Calculated properties

Compound	Space group	Case	Method	Remark	Result
amorphous ternary oxide containing indium and gallium in a mole ratio of 1 to 5	-	Ga atom (bonded to 4 O; to 6 O without the defect; 2.00 Å from the defect) at an O vacancy (charge +2; the missing O was bonded to 2 In and 2 Ga; nearest metals Ga at 2.0 Å, In at 2.4 Å, In at 3.0 Å, Ga at 3.1 Å and In at 3.3 Å)	r2SCAN	not checked against measurements; a learned potential made the glass; includes a lasting rearrangement of the glass; without the cell's charged background, about 0.2 eV higher per unit of positive charge; with the core hole its sign may differ	initial-state Ga 1s core-level binding energy shift relative to the Ga average in the defect-free film 0.15 eV; initial-state contribution to the Ga 1s binding energy shift, referenced to the same atom with no defect present 0.37 eV
an isolated pair of neutral Ne and Rh atoms	-	lowest electronic state found, relative to the separate atoms	scalar-relativistic MP2	not checked against measurements	interatomic potential energy U(r) at r = 1.3 Å 17.96 eV; interatomic potential energy U(r) at r = 1.4 Å 11.33 eV; interatomic potential energy U(r) at r = 1.5 Å 7.178 eV; interatomic potential energy U(r) at r = 2 Å 0.810 eV; interatomic potential energy U(r) at r = 2.2 Å 0.540 eV; interatomic potential energy U(r) at r = 2.4 Å 0.285 eV
N on O's site in amorphous InGaZnO4 (cooled at 3 K/ps)	-	at an O site originally bonded to Zn at 1.96 Å, Ga at 2.02 Å, In at 2.19 Å, In at 2.26 Å	r2SCAN	a learned potential made the glass; not checked against measurements, and a related check on crystals missed; one site in one model	transition level (−1/+1) above Ev 0.62 eV
dissociation of adsorbed Al(N(CH3)3) into Al* and N(CH3)3* on Co(0001)	-	-	optB88-vdW//rev-vdW-DF2	the same calculation in rev-vdW-DF2 missed its lab check	activation energy (Ea) relative to the adsorbed reactant state 0.89 eV
aluminium nitride	-	Gd atom occupying an Al lattice site, charge q = 0, n_def = 1×10²⁰ cm⁻³	HSE06 (partly with r2SCAN force constants) + T-matrix and Boltzmann transport	the same calculation in r2SCAN missed its lab check	average inverse phonon lifetime due to defects at 2 THz 13 ns⁻¹; average inverse phonon lifetime due to defects at 3 THz 760 ns⁻¹; average inverse phonon lifetime due to defects at 4 THz 170 ns⁻¹; average inverse phonon lifetime due to defects at 6 THz 83 ns⁻¹; average inverse phonon lifetime due to defects at 8 THz 98 ns⁻¹; average inverse phonon lifetime due to defects at 12 THz 85 ns⁻¹
reaction of [Cu(H2O)6]²⁺ with CH3O3S⁻ in water to give [Cu(CH3O3S)(H2O)5]⁺ and H2O	-	ligand, in any protonation state: methanesulfonate	PBE0-D3(BJ)/SMD//B3LYP-D4 with 12 explicit outer waters	the same calculation in ωB97M-V/SMD missed its lab check; the method's mean absolute error on like measurements is 2.2 log units	log K for binding at 25 °C 3.4
amorphous TiO2 with 4.1 OH/nm²	-	reaction O-H* + Hf(NMe2)4 → O-Hf(NMe2)3* + HNMe2 (Hf(NMe2)4 = tetrakis(dimethylamido)hafnium) at a full inhibitor layer of bis(dimethylamino)dimethylsilane (bound by SiMe2(NMe2)2 + H* → SiC4H12N* + C2H7N; 2.0 per nm²), lateral cell area 1.46 nm², under 10 Pa of gas	transition-state theory on HSE06-D3(BJ)//r2SCAN+rVV10	not checked against measurements; from a constrained structure, not a true saddle; one patch of a glass that a learned potential made; the true top may be higher; with estimated vibrations	log10 of the net turnover frequency in s⁻¹ at 150 °C, neglecting competing reactions -4.0; log10 of the net turnover frequency in s⁻¹ at 250 °C, neglecting competing reactions -4.4; log10 of the net turnover frequency in s⁻¹ at 350 °C, neglecting competing reactions -4.6
gaseous Al(OMe)3	-	name: trimethoxoaluminium	ωB97M-V without VV10//ωB97X-D3(BJ)	-	μ 0.03 D
zinc blende GaN with Mg on 8.33% of the cation sites and Si on 8.33% of the cation sites	-	stress-free, one quasi-random Ga40Mg4Si4N48 cell	LDA	not checked against measurements	a 4.444 angstrom
monoclinic HfO2	P21/c	interstitial Hf, charge 0, atom: Hf with 6 O at 2.11 to 2.73 Å and 3 Hf at 2.58 to 2.85 Å, part of the defect	r2SCAN	-	QTAIM atomic charge of Hf in the ground state 1.39 e; shift in the QTAIM atomic charge of Hf from its value in the defect-free crystal -1.26 e
monoclinic ZrO2	P21/c	Ga on Zr's site next to N on O's site, charge +2, at a 3-fold site of O, C1 symmetry	PBEsol at r2SCAN's lattice	-	average N–O bond length over 2 bonds to the defect N 1.423 angstrom
bare TiN(100) versus amorphous SiO2 with 4.1 OH per nm²	-	initial uptake of tricarbonyl(cycloheptatriene)molybdenum after the inhibitor acetic acid (100 Pa; a layer with a one-molecule gap in each cell wherever it stays), precursor at 10 Pa	transition-state theory on rev-vdW-DF2//r2SCAN+rVV10 (no better than guessing on published processes)	this method missed its lab check on sticking probabilities; first steps on ideal surfaces, not a film's selectivity; one patch of a glass that a learned potential made; the limits are for a further step that takes 1 s or no time; the slab has a lower form; this approach missed its lab check on selectivity; uptake on SiO2 may be too high; uptake on TiN(100) is rough	lower bound on log₁₀(r_TiN(100)/r_SiO2) at 150 °C -8.7; log10 of the TiN(100)/SiO2 uptake rate ratio, upper limit, at 150 °C 6.7